Simulation summary

[PET-OMAD-S (machine-learned potential)] PdLi4 in #71: bulk elastic modulus = 30 GPa